Relaxed structures from a DFT study of Nb on Si's site at the C core of the basal 30° Shockley partial in SiC (P63mc)

They can include metastable forms and reference structures, such as a clean host or a free molecule. Learned potentials proposed many of the starting structures, and made any amorphous part.

The defect in the dipole's cell (C448NbSi447, net moment 1 μB), relaxed in r2SCAN:
896
Lattice="19.1785 -20.1684 -0.681 18.2296 20.1684 0.7312 0 0 12.3107" pbc="T T T"
Si 20.82 -2.2 0.131
C 15.403 -0.339 0.083
Si 11.856 0.227 0.074
C 17.268 -17.957 0.192
Si 20.831 -17.331 0.196
C 20.884 -15.441 0.249
C 20.899 -5.354 0.241
Si 19.108 -4.731 0.229
C 19.056 -2.836 0.157
C 24.433 -2.799 0.183
Si 15.496 -2.23 0.197
Si 26.209 -2.136 0.195
C 15.551 -15.436 0.286
Si 19.111 -14.809 0.26
C 19.14 -12.914 0.291
C 24.5 -12.924 0.312
Si 15.584 -12.291 0.326
Si 20.924 -12.289 0.291
C 15.593 -10.408 0.327
C 20.932 -10.398 0.302
Si 17.37 -9.776 0.303
Si 22.713 -9.761 0.322
C 17.365 -7.884 0.285
C 22.707 -7.86 0.316
Si 15.586 -7.27 0.301
Si 20.92 -7.245 0.283
C 15.57 -5.388 0.275
Si 13.789 -4.779 0.326
Si 24.474 -4.695 0.277
C 13.756 -2.899 0.3
C 13.805 -12.906 0.366
C 10.256 -10.394 0.431
C 26.287 -10.401 0.382
Si 12.037 -9.78 0.379
Si 28.07 -9.765 0.447
C 12.033 -7.899 0.362
Si 10.252 -7.294 0.427
Si 26.285 -7.209 0.39
C 10.247 -5.425 0.438
C 26.281 -5.298 0.357
Si 10.243 -2.345 0.388
C 28.066 -7.853 0.475
Si 8.475 -4.794 0.509
Si 29.896 -4.697 0.542
C 31.674 -5.349 0.596
C 8.478 -2.918 0.555
C 29.941 -2.8 0.603
Si 8.646 0.239 0.641
C 3.218 -2.844 0.672
Si 4.995 -2.221 0.66
Si 31.754 -2.191 0.69
C 5.064 -0.326 0.762
C 31.88 -0.297 0.837
Si 3.318 0.314 0.784
Si 35.42 0.321 0.839
Si 30.142 0.344 0.91
C 3.421 2.204 0.875
Si 7.045 2.79 0.938
C 8.841 2.114 0.988
C 30.202 2.242 1.025
Si 33.738 2.845 0.962
C 7.087 4.688 0.993
Si 5.3 5.341 0.963
Si 7.11 7.863 1.037
Si 28.48 2.971 1.142
Si 10.695 5.297 1.113
Si 32.016 5.373 1.07
C 10.689 7.213 1.117
C 12.494 4.677 1.24
C 28.49 4.826 1.164
Si 26.709 5.419 1.24
C 26.707 7.296 1.233
Si 12.471 7.857 1.198
Si 28.487 7.902 1.174
C 12.463 9.757 1.211
Si 24.926 10.397 1.231
C 24.928 12.278 1.23
Si 12.472 12.925 1.246
C 24.999 2.252 1.314
Si 12.523 2.775 1.327
C 23.182 4.752 1.32
Si 16.077 5.349 1.317
Si 21.404 5.372 1.339
C 16.053 7.246 1.276
C 21.383 7.264 1.307
Si 17.828 7.876 1.299
Si 23.153 7.896 1.284
C 17.818 9.766 1.29
C 23.149 9.775 1.267
Si 14.248 10.392 1.258
Si 19.597 10.399 1.292
C 14.253 12.293 1.28
C 19.604 12.293 1.302
Si 17.828 12.916 1.309
Si 23.158 12.907 1.275
C 17.853 14.805 1.341
C 23.173 14.791 1.308
Si 16.082 15.439 1.339
Si 21.41 15.431 1.342
Si 25.075 0.353 1.435
C 14.34 2.183 1.409
C 19.707 2.215 1.423
Si 17.919 2.836 1.419
Si 23.224 2.865 1.369
C 17.866 4.725 1.351
C 16.132 17.334 1.401
Si 17.922 17.964 1.42
C 23.345 -0.297 1.523
Si 19.811 0.32 1.53
C 18.002 19.859 1.498
C 18.065 -0.324 1.569
Si 14.459 0.29 1.594
C 19.928 -17.959 1.721
Si 18.164 -17.329 1.74
C 16.402 -2.853 1.733
C 21.733 -2.823 1.693
Si 18.156 -2.213 1.684
Si 23.503 -2.181 1.687
C 12.674 -0.364 1.704
C 18.213 -15.44 1.794
Si 16.445 -14.807 1.825
Si 21.789 -14.814 1.797
C 21.817 -12.915 1.828
Si 18.251 -12.291 1.835
Si 23.605 -12.292 1.849
C 18.26 -10.404 1.841
Si 20.039 -9.769 1.838
C 14.697 -7.888 1.85
C 20.032 -7.873 1.824
Si 18.25 -7.256 1.817
C 18.23 -5.368 1.781
C 23.583 -5.334 1.818
Si 16.446 -4.746 1.795
Si 21.784 -4.718 1.774
C 27.208 -2.72 1.815
Si 12.836 -2.251 1.819
C 16.47 -12.915 1.856
Si 12.923 -12.278 1.916
C 12.928 -10.402 1.91
C 23.609 -10.395 1.867
Si 14.703 -9.777 1.869
Si 25.393 -9.757 1.911
C 25.388 -7.846 1.918
Si 12.914 -7.278 1.89
Si 23.598 -7.229 1.86
C 12.897 -5.396 1.878
Si 27.192 -4.652 1.902
Si 9.364 -9.779 1.98
C 9.361 -7.904 1.971
Si 7.588 -7.28 2.03
Si 28.965 -7.221 2.031
C 28.976 -5.316 2.05
Si 11.118 -4.774 1.96
C 11.075 -2.854 1.981
C 7.596 -5.406 2.058
Si 5.837 -4.752 2.114
Si 7.658 -2.262 2.135
Si 29.052 -2.159 2.143
Si 32.582 -4.721 2.159
C 5.871 -2.858 2.175
C 32.633 -2.824 2.228
Si 2.346 -2.208 2.222
C 7.803 -0.369 2.227
Si 34.432 -2.2 2.267
C 2.416 -0.313 2.3
Si 0.664 0.319 2.32
Si 6.013 0.288 2.292
Si 27.636 0.55 2.347
C 34.521 -0.306 2.367
Si 32.762 0.329 2.403
C 6.119 2.177 2.445
Si 4.339 2.822 2.43
C 29.274 -0.293 2.455
C 32.844 2.219 2.496
C 4.391 4.715 2.486
Si 9.777 2.728 2.611
Si 31.092 2.86 2.566
C 9.789 4.648 2.618
C 31.124 4.749 2.615
Si 7.998 5.312 2.555
C 8.006 7.225 2.581
Si 9.791 7.853 2.647
C 27.62 2.368 2.705
Si 29.369 5.417 2.695
C 13.374 7.232 2.749
C 29.376 7.293 2.705
C 9.786 9.759 2.675
Si 11.568 10.397 2.74
Si 25.852 2.917 2.824
C 25.827 4.79 2.798
Si 13.394 5.328 2.783
Si 24.054 5.396 2.843
C 18.721 7.255 2.845
C 24.042 7.281 2.821
Si 15.154 7.867 2.803
Si 20.494 7.884 2.844
Si 25.817 7.901 2.778
C 15.143 9.76 2.802
C 20.486 9.77 2.829
C 25.814 9.775 2.762
Si 16.925 10.395 2.827
Si 22.262 10.402 2.811
C 11.569 12.304 2.769
C 16.932 12.292 2.842
C 22.268 12.29 2.816
Si 15.153 12.917 2.829
Si 20.495 12.915 2.842
C 11.605 2.131 2.871
C 22.358 2.23 2.927
Si 15.241 2.823 2.936
Si 20.578 2.848 2.948
C 15.191 4.713 2.855
C 20.528 4.736 2.889
Si 18.746 5.361 2.883
C 15.179 14.809 2.862
C 20.517 14.802 2.874
Si 18.749 15.436 2.89
C 18.794 17.33 2.949
C 26.055 -0.247 2.989
Si 22.449 0.335 3.043
C 17.04 2.204 2.967
C 15.415 -0.339 3.122
C 20.705 -0.312 3.088
Si 17.158 0.308 3.081
C 19.056 -2.836 3.237
Si 20.819 -2.2 3.211
C 17.268 -17.957 3.27
Si 20.833 -17.332 3.272
C 20.885 -15.442 3.326
Si 19.111 -14.809 3.337
C 15.567 -5.382 3.349
C 20.899 -5.354 3.32
Si 19.108 -4.731 3.308
C 13.752 -2.877 3.341
C 24.45 -2.786 3.26
Si 15.499 -2.228 3.258
Si 26.237 -2.117 3.279
Si 11.795 0.249 3.284
C 15.552 -15.435 3.363
C 13.806 -12.906 3.443
C 19.14 -12.914 3.369
C 24.498 -12.921 3.39
Si 15.585 -12.291 3.402
Si 20.924 -12.289 3.368
C 15.593 -10.407 3.402
C 20.932 -10.398 3.379
Si 17.37 -9.775 3.38
Si 22.713 -9.762 3.4
C 12.033 -7.9 3.44
C 17.364 -7.883 3.362
C 22.706 -7.862 3.394
Si 15.585 -7.267 3.378
Si 20.92 -7.245 3.362
C 26.283 -5.297 3.433
Si 13.787 -4.767 3.391
Si 24.48 -4.689 3.354
C 10.256 -10.393 3.51
C 26.287 -10.4 3.459
Si 12.036 -9.78 3.456
Si 28.07 -9.764 3.524
Si 10.253 -7.292 3.495
Si 26.285 -7.209 3.466
C 10.248 -5.422 3.507
C 28.067 -7.852 3.551
Si 8.477 -4.794 3.596
Si 29.894 -4.698 3.625
Si 10.232 -2.322 3.616
C 31.673 -5.349 3.674
C 8.476 -2.919 3.661
C 3.219 -2.844 3.744
C 29.936 -2.802 3.693
Si 4.998 -2.221 3.73
Si 31.749 -2.186 3.774
C 5.077 -0.326 3.806
Si 3.325 0.313 3.842
C 31.86 -0.293 3.933
Si 8.59 0.262 3.856
Si 35.422 0.321 3.917
C 3.423 2.203 3.949
Si 30.102 0.352 4.005
Si 7.032 2.806 4.021
Si 33.739 2.845 4.039
Si 5.296 5.346 4.041
C 8.81 2.141 4.08
C 30.204 2.24 4.11
C 7.079 4.698 4.072
Si 32.018 5.373 4.148
Si 7.109 7.864 4.114
C 10.22 -0.506 4.158
Si 28.474 2.927 4.229
C 28.485 4.802 4.245
Si 10.698 5.303 4.186
C 10.69 7.217 4.194
C 12.503 4.693 4.312
Si 26.711 5.414 4.319
C 26.708 7.293 4.311
Si 12.472 7.859 4.272
Si 28.486 7.904 4.253
C 12.464 9.759 4.287
C 23.149 9.776 4.345
Si 14.249 10.393 4.335
Si 24.926 10.398 4.309
C 24.928 12.28 4.307
Si 12.472 12.925 4.323
C 24.998 2.261 4.388
Si 12.54 2.801 4.398
Si 23.224 2.866 4.444
C 17.865 4.726 4.428
C 23.181 4.754 4.397
Si 16.077 5.35 4.394
Si 21.404 5.373 4.416
C 16.052 7.247 4.353
C 21.383 7.265 4.385
Si 17.828 7.877 4.377
Si 23.153 7.896 4.361
C 17.818 9.766 4.368
Si 19.597 10.399 4.37
C 14.253 12.293 4.358
C 19.604 12.293 4.38
Si 17.828 12.916 4.387
Si 23.158 12.908 4.351
C 17.853 14.805 4.419
C 23.174 14.792 4.382
Si 16.082 15.439 4.417
Si 21.41 15.431 4.417
Si 25.114 0.37 4.496
C 14.36 2.192 4.479
C 19.706 2.215 4.501
Si 17.918 2.836 4.497
C 16.133 17.334 4.479
Si 17.922 17.964 4.498
C 18.054 -0.322 4.646
C 23.365 -0.288 4.585
Si 14.547 0.296 4.647
Si 19.805 0.319 4.608
C 18.002 19.859 4.578
C 12.857 -0.369 4.722
C 19.932 -17.96 4.799
Si 18.166 -17.33 4.817
C 16.392 -2.848 4.809
C 21.737 -2.82 4.768
Si 18.15 -2.211 4.761
Si 23.508 -2.173 4.76
C 18.214 -15.44 4.871
Si 16.445 -14.807 4.902
Si 21.786 -14.81 4.875
C 16.47 -12.914 4.934
C 21.815 -12.913 4.906
Si 18.251 -12.291 4.913
Si 23.603 -12.291 4.927
C 18.26 -10.404 4.918
C 23.609 -10.394 4.945
Si 14.708 -9.781 4.946
Si 20.039 -9.769 4.916
C 14.707 -7.898 4.927
C 20.031 -7.873 4.902
Si 18.248 -7.255 4.895
Si 23.598 -7.229 4.935
C 12.929 -5.426 4.95
C 18.226 -5.367 4.858
C 23.584 -5.334 4.892
Si 16.441 -4.743 4.872
Si 21.786 -4.716 4.851
C 27.198 -2.73 4.896
Si 12.882 -2.266 4.885
Si 12.924 -12.277 4.993
C 12.929 -10.4 4.987
Si 25.393 -9.755 4.988
C 9.364 -7.893 5.049
C 25.388 -7.844 4.995
Si 12.93 -7.292 4.965
Si 11.157 -4.839 5.031
Si 27.189 -4.656 4.98
C 11.172 -3.008 5.041
Si 9.365 -9.773 5.058
Si 7.588 -7.279 5.109
Si 28.965 -7.222 5.109
C 7.591 -5.406 5.136
C 28.974 -5.319 5.128
Si 5.83 -4.756 5.191
Si 32.583 -4.722 5.236
Si 7.605 -2.249 5.214
Si 29.023 -2.147 5.222
C 5.845 -2.868 5.253
C 32.637 -2.827 5.303
Si 2.354 -2.208 5.299
Si 34.434 -2.201 5.344
C 7.619 -0.354 5.316
C 2.436 -0.312 5.377
C 34.527 -0.306 5.442
Si 0.674 0.318 5.397
Si 5.93 0.305 5.379
C 29.162 -0.262 5.515
Si 32.774 0.331 5.472
C 6.095 2.192 5.522
Si 4.328 2.834 5.508
C 32.848 2.22 5.573
Si 31.096 2.863 5.641
C 4.384 4.723 5.563
Si 7.998 5.317 5.631
Si 9.795 2.748 5.673
C 9.794 4.661 5.693
C 31.126 4.75 5.692
C 8.006 7.228 5.659
Si 9.79 7.857 5.723
C 27.591 2.372 5.778
Si 29.371 5.419 5.764
C 13.376 7.243 5.825
C 29.377 7.295 5.78
C 9.786 9.761 5.752
C 25.816 9.777 5.839
Si 11.569 10.397 5.818
C 11.569 12.303 5.847
C 10.253 -0.507 5.906
C 11.64 2.163 5.924
Si 25.837 2.928 5.899
C 15.19 4.719 5.934
C 25.821 4.797 5.877
Si 13.397 5.346 5.856
Si 24.05 5.4 5.921
C 18.721 7.256 5.923
C 24.041 7.284 5.898
Si 15.155 7.871 5.88
Si 20.493 7.884 5.921
Si 25.817 7.903 5.855
C 15.145 9.763 5.88
C 20.486 9.771 5.907
Si 16.926 10.396 5.904
Si 22.262 10.402 5.889
C 16.932 12.292 5.92
C 22.268 12.292 5.893
Si 15.153 12.917 5.907
Si 20.496 12.916 5.92
C 15.179 14.808 5.94
C 25.948 -0.284 6.045
C 17.038 2.207 6.048
C 22.361 2.23 6.005
Si 15.238 2.829 6.014
Si 20.579 2.847 6.025
C 20.528 4.736 5.967
Si 18.746 5.361 5.961
C 20.518 14.803 5.952
Si 18.75 15.437 5.968
C 18.798 17.332 6.027
Si 22.459 0.335 6.112
Si 27.59 0.554 6.141
C 15.423 -0.331 6.219
C 20.71 -0.311 6.163
Si 11.887 0.271 6.163
Si 17.162 0.311 6.173
C 17.269 -17.957 6.348
C 19.056 -2.835 6.313
C 24.433 -2.799 6.339
Si 15.502 -2.223 6.345
Si 20.82 -2.199 6.287
Si 20.833 -17.332 6.351
C 15.551 -15.436 6.441
C 20.885 -15.441 6.404
Si 19.112 -14.809 6.415
C 19.14 -12.914 6.446
Si 20.924 -12.289 6.446
C 17.364 -7.883 6.441
Si 20.92 -7.244 6.439
C 15.568 -5.383 6.429
C 20.899 -5.354 6.397
Si 19.108 -4.73 6.385
Si 24.474 -4.695 6.432
C 13.757 -2.881 6.428
Si 26.209 -2.136 6.351
C 13.805 -12.906 6.521
C 24.498 -12.922 6.467
Si 15.584 -12.29 6.482
Si 26.285 -12.299 6.51
C 15.593 -10.406 6.482
C 20.932 -10.398 6.457
C 26.286 -10.396 6.535
Si 12.036 -9.778 6.535
Si 17.37 -9.775 6.458
Si 22.713 -9.761 6.477
C 12.033 -7.896 6.517
C 22.707 -7.86 6.471
Si 15.585 -7.266 6.456
Si 26.285 -7.209 6.545
C 26.281 -5.297 6.512
Si 13.789 -4.767 6.468
Si 10.256 -2.308 6.512
C 10.257 -10.393 6.586
Si 28.07 -9.763 6.602
C 28.067 -7.852 6.63
Si 10.254 -7.286 6.581
C 10.252 -5.412 6.59
Si 8.482 -4.784 6.662
Si 29.896 -4.697 6.697
C 8.492 -2.904 6.705
C 31.673 -5.348 6.751
C 3.221 -2.844 6.827
C 29.94 -2.8 6.758
Si 5 -2.22 6.815
Si 31.754 -2.191 6.845
Si 8.678 0.255 6.765
C 5.077 -0.326 6.915
Si 3.326 0.314 6.939
C 31.88 -0.297 6.992
Si 35.42 0.321 6.994
C 3.423 2.204 7.029
Si 30.142 0.344 7.065
C 8.834 2.133 7.131
Si 7.04 2.796 7.086
Si 33.738 2.844 7.117
C 7.082 4.694 7.146
Si 5.297 5.343 7.117
C 30.202 2.242 7.181
Si 32.017 5.373 7.226
Si 28.48 2.971 7.297
C 28.49 4.826 7.319
Si 10.692 5.317 7.264
C 10.687 7.227 7.271
Si 28.487 7.902 7.33
C 12.501 4.723 7.382
Si 26.709 5.419 7.396
C 16.051 7.249 7.432
C 26.708 7.296 7.388
Si 12.472 7.861 7.352
Si 23.153 7.896 7.439
C 12.465 9.76 7.366
C 17.818 9.766 7.446
C 23.149 9.776 7.423
Si 14.249 10.393 7.413
Si 19.597 10.399 7.448
Si 24.926 10.398 7.386
C 14.254 12.294 7.436
C 24.928 12.279 7.384
Si 12.473 12.926 7.401
Si 23.158 12.908 7.43
C 24.998 2.252 7.47
Si 12.524 2.84 7.455
Si 23.223 2.865 7.525
C 17.864 4.726 7.507
C 23.182 4.753 7.476
Si 16.076 5.352 7.473
Si 21.404 5.372 7.495
C 21.383 7.264 7.463
Si 17.828 7.877 7.455
C 19.604 12.293 7.457
Si 17.828 12.916 7.464
C 17.853 14.806 7.497
C 23.174 14.792 7.463
Si 16.081 15.439 7.495
Si 21.411 15.432 7.497
Si 25.074 0.353 7.591
C 14.338 2.201 7.559
C 19.707 2.216 7.579
Si 17.918 2.837 7.575
C 16.132 17.335 7.557
Si 17.922 17.964 7.575
C 12.753 -0.384 7.728
C 18.062 -0.322 7.726
C 23.344 -0.297 7.68
Si 14.489 0.305 7.722
Si 19.809 0.32 7.687
C 18.001 19.859 7.654
C 21.732 -2.823 7.849
Si 18.153 -2.211 7.84
Si 23.502 -2.181 7.843
C 19.929 -17.959 7.876
Si 18.165 -17.329 7.895
C 18.214 -15.44 7.949
C 18.228 -5.367 7.936
Si 16.444 -4.743 7.949
Si 21.784 -4.718 7.93
C 16.397 -2.849 7.888
Si 16.445 -14.807 7.98
Si 21.789 -14.814 7.952
C 16.471 -12.915 8.011
C 21.817 -12.915 7.983
Si 18.251 -12.291 7.99
Si 23.604 -12.29 8.004
C 18.261 -10.404 7.996
C 23.609 -10.394 8.023
Si 14.703 -9.775 8.024
Si 20.039 -9.768 7.993
C 14.696 -7.885 8.004
C 20.032 -7.872 7.979
Si 12.914 -7.271 8.043
Si 18.249 -7.255 7.972
Si 23.598 -7.229 8.015
C 12.896 -5.384 8.027
C 23.583 -5.333 7.973
C 27.208 -2.72 7.97
Si 12.846 -2.249 7.956
Si 12.924 -12.278 8.071
C 12.928 -10.401 8.064
Si 9.364 -9.777 8.134
Si 25.392 -9.756 8.067
C 9.362 -7.901 8.124
C 25.388 -7.845 8.073
Si 11.117 -4.757 8.114
Si 27.192 -4.653 8.058
C 11.073 -2.816 8.133
Si 7.589 -7.278 8.183
Si 28.966 -7.221 8.187
C 7.598 -5.403 8.208
C 28.976 -5.316 8.205
Si 5.84 -4.75 8.268
Si 32.582 -4.721 8.314
C 5.878 -2.854 8.328
Si 7.67 -2.26 8.287
Si 29.052 -2.158 8.299
C 32.632 -2.824 8.383
Si 2.348 -2.208 8.376
Si 34.432 -2.2 8.423
C 7.84 -0.366 8.374
Si 6.029 0.289 8.444
C 2.419 -0.313 8.454
C 34.52 -0.306 8.522
Si 0.666 0.319 8.474
Si 27.636 0.55 8.502
C 29.274 -0.293 8.61
Si 32.762 0.329 8.558
C 6.123 2.178 8.598
Si 4.34 2.822 8.585
C 4.391 4.716 8.641
C 32.844 2.219 8.651
Si 9.741 2.784 8.742
Si 31.092 2.86 8.722
Si 7.984 5.333 8.709
C 7.999 7.239 8.736
C 9.766 4.688 8.768
C 31.124 4.749 8.77
Si 9.788 7.858 8.803
C 9.786 9.762 8.831
C 27.62 2.368 8.86
Si 13.394 5.341 8.94
Si 29.37 5.417 8.85
C 13.374 7.24 8.907
C 29.376 7.294 8.861
Si 25.817 7.902 8.934
C 25.815 9.776 8.917
Si 11.569 10.397 8.896
C 11.569 12.304 8.925
C 11.57 2.328 8.973
Si 25.852 2.917 8.979
C 15.188 4.715 9.013
C 20.527 4.736 9.045
C 25.827 4.791 8.953
Si 18.745 5.361 9.039
Si 24.054 5.396 8.999
C 18.72 7.255 9.001
C 24.042 7.281 8.976
Si 15.154 7.87 8.959
Si 20.493 7.884 8.999
C 15.144 9.762 8.958
C 20.486 9.77 8.985
Si 16.926 10.396 8.982
Si 22.262 10.402 8.967
C 16.932 12.293 8.998
C 22.267 12.29 8.971
Si 15.153 12.917 8.985
Si 20.496 12.915 8.997
C 15.179 14.809 9.018
C 20.517 14.802 9.029
Si 18.75 15.437 9.045
C 26.055 -0.247 9.144
C 17.036 2.205 9.123
C 22.356 2.23 9.083
Si 15.237 2.824 9.091
Si 20.577 2.847 9.104
C 18.795 17.331 9.104
C 20.702 -0.312 9.245
Si 17.15 0.308 9.242
Si 22.447 0.335 9.199
C 15.403 -0.336 9.281
C 17.269 -17.957 9.425
Si 20.834 -17.332 9.427
C 19.053 -2.835 9.393
C 24.45 -2.786 9.415
Si 15.493 -2.228 9.415
Si 20.817 -2.199 9.367
Si 26.237 -2.117 9.434
Nb 11.72 0.309 9.402
C 15.552 -15.435 9.518
C 20.886 -15.442 9.482
Si 19.112 -14.81 9.493
C 19.14 -12.914 9.524
C 24.496 -12.92 9.546
Si 20.924 -12.289 9.524
C 20.932 -10.398 9.535
Si 17.37 -9.775 9.535
C 17.364 -7.883 9.517
C 22.706 -7.861 9.55
Si 15.585 -7.267 9.534
Si 20.919 -7.245 9.517
C 15.567 -5.383 9.504
C 20.898 -5.354 9.476
Si 13.788 -4.768 9.544
Si 19.107 -4.73 9.463
Si 24.48 -4.689 9.509
C 13.746 -2.88 9.495
C 13.806 -12.906 9.598
Si 15.585 -12.291 9.557
Si 26.285 -12.3 9.591
C 15.593 -10.407 9.556
C 26.286 -10.397 9.616
Si 12.037 -9.778 9.61
Si 22.713 -9.762 9.556
C 12.034 -7.897 9.593
Si 10.253 -7.291 9.647
Si 26.285 -7.209 9.622
C 26.283 -5.297 9.588
C 10.256 -10.392 9.664
Si 28.07 -9.763 9.681
C 28.067 -7.852 9.707
C 10.248 -5.42 9.659
Si 8.474 -4.798 9.75
C 31.673 -5.349 9.829
Si 29.894 -4.698 9.78
C 8.468 -2.928 9.816
C 29.936 -2.802 9.848
Si 10.221 -2.324 9.804
C 3.221 -2.843 9.898
Si 5.001 -2.22 9.884
Si 31.749 -2.187 9.93
C 5.082 -0.324 9.957
Si 3.328 0.313 9.994
Si 8.585 0.262 10.032
C 31.86 -0.293 10.089
Si 35.422 0.321 10.072
C 3.425 2.204 10.104
Si 30.102 0.352 10.161
C 8.81 2.148 10.228
Si 7.028 2.809 10.176
Si 33.739 2.845 10.194
C 7.076 4.702 10.227
Si 5.294 5.347 10.197
C 30.204 2.24 10.265
Si 10.693 5.307 10.343
Si 32.018 5.373 10.303
C 10.688 7.22 10.35
Si 28.474 2.927 10.384
C 28.485 4.802 10.4
Si 12.472 7.858 10.432
Si 28.487 7.904 10.408
C 12.464 9.758 10.445
C 10.15 -0.566 10.515
C 24.998 2.261 10.544
C 12.503 4.707 10.477
Si 26.712 5.414 10.474
C 16.051 7.246 10.51
C 21.383 7.265 10.54
C 26.709 7.293 10.466
Si 17.827 7.876 10.533
Si 23.153 7.896 10.516
C 17.818 9.766 10.523
C 23.149 9.776 10.5
Si 14.249 10.393 10.491
Si 19.597 10.399 10.525
Si 24.926 10.398 10.463
C 14.253 12.293 10.513
C 19.604 12.293 10.535
C 24.929 12.28 10.46
Si 12.472 12.925 10.479
Si 17.828 12.916 10.542
Si 23.159 12.909 10.505
C 23.175 14.792 10.535
C 14.349 2.184 10.634
Si 12.538 2.814 10.551
Si 23.224 2.866 10.6
C 17.863 4.724 10.585
C 23.182 4.753 10.552
Si 16.075 5.349 10.552
Si 21.404 5.373 10.571
C 17.853 14.805 10.575
Si 16.082 15.439 10.572
Si 21.411 15.432 10.572
C 16.133 17.334 10.634
C 23.365 -0.289 10.74
Si 25.114 0.37 10.651
C 19.703 2.214 10.657
Si 17.914 2.834 10.653
Si 17.923 17.964 10.653
C 18.002 19.859 10.732
C 18.045 -0.323 10.806
Si 14.521 0.282 10.816
Si 19.799 0.319 10.766
C 21.736 -2.82 10.923
Si 18.146 -2.212 10.918
Si 23.507 -2.174 10.915
C 19.932 -17.96 10.954
Si 18.166 -17.33 10.972
C 18.214 -15.44 11.027
Si 21.786 -14.81 11.031
C 18.225 -5.367 11.014
C 23.584 -5.334 11.048
Si 16.439 -4.744 11.028
Si 21.786 -4.716 11.006
C 16.386 -2.848 10.967
C 12.863 -0.461 10.988
Si 16.445 -14.807 11.058
C 16.47 -12.914 11.089
C 21.815 -12.912 11.062
Si 12.924 -12.277 11.148
Si 18.251 -12.291 11.068
Si 23.603 -12.291 11.083
C 12.929 -10.4 11.142
C 18.26 -10.404 11.073
C 23.609 -10.394 11.101
Si 14.708 -9.782 11.102
Si 20.038 -9.769 11.071
Si 25.392 -9.756 11.145
C 14.707 -7.9 11.082
C 20.031 -7.873 11.057
Si 12.931 -7.294 11.121
Si 18.248 -7.255 11.05
Si 23.598 -7.229 11.091
C 12.93 -5.428 11.108
Si 27.189 -4.656 11.136
C 27.199 -2.73 11.051
Si 12.879 -2.315 11.071
Si 9.365 -9.774 11.212
C 9.365 -7.895 11.202
C 25.388 -7.844 11.151
Si 11.152 -4.853 11.192
C 11.162 -3.029 11.216
Si 7.587 -7.282 11.263
Si 28.965 -7.223 11.265
C 7.589 -5.411 11.291
C 28.974 -5.32 11.284
Si 5.828 -4.757 11.347
Si 32.584 -4.722 11.391
C 5.842 -2.87 11.409
Si 7.601 -2.251 11.371
Si 29.023 -2.147 11.377
C 32.637 -2.827 11.458
Si 2.354 -2.208 11.454
Si 34.434 -2.201 11.499
C 7.599 -0.353 11.487
C 2.436 -0.312 11.53
Si 5.917 0.307 11.539
C 34.527 -0.306 11.597
Si 0.673 0.318 11.551
Si 32.774 0.331 11.627
C 29.162 -0.262 11.671
C 6.096 2.193 11.681
C 32.848 2.22 11.729
Si 4.328 2.835 11.666
C 4.384 4.723 11.72
Si 9.79 2.738 11.833
Si 31.096 2.863 11.796
C 9.794 4.653 11.849
C 31.126 4.75 11.847
Si 7.998 5.314 11.787
C 8.006 7.226 11.814
C 27.591 2.372 11.933
Si 29.371 5.419 11.919
C 29.377 7.295 11.935
Si 9.791 7.854 11.881
C 9.786 9.759 11.909
C 25.821 4.797 12.032
Si 13.393 5.333 12.025
C 13.374 7.235 11.988
Si 15.154 7.868 12.038
Si 25.817 7.903 12.01
C 15.144 9.761 12.036
C 25.815 9.777 11.994
Si 11.569 10.396 11.974
Si 22.262 10.402 12.044
C 11.569 12.303 12.003
C 22.269 12.292 12.048
C 11.63 2.129 12.07
Si 25.837 2.928 12.054
C 15.188 4.711 12.093
C 20.528 4.735 12.122
Si 18.746 5.36 12.116
Si 24.051 5.4 12.076
C 18.721 7.255 12.078
C 24.041 7.284 12.053
Si 20.494 7.884 12.077
C 20.486 9.771 12.062
Si 16.926 10.395 12.06
C 16.932 12.292 12.075
Si 15.153 12.916 12.062
Si 20.496 12.916 12.075
C 15.18 14.808 12.095
C 20.519 14.803 12.107
Si 18.751 15.437 12.123
C 10.211 -0.542 12.168
C 25.949 -0.284 12.2
C 17.034 2.203 12.204
C 22.361 2.23 12.16
Si 15.234 2.819 12.173
Si 20.579 2.847 12.18
C 18.798 17.332 12.181
C 20.71 -0.312 12.317
Si 17.149 0.307 12.336
Si 22.459 0.335 12.266
Si 27.591 0.554 12.296
